Task: estimate the RPBE result for a Cu$_3$Pd$_{13}$S$_7$(21$\bar{3}$1) slab (R3m).
Answer: surface formation energy 0.74 J/m^2

Task: estimate the r²SCAN+rVV10 result for an YSb$_{15}$Br$_{48}$(111) slab (Cm).
Answer: surface formation energy 0.17 J/m^2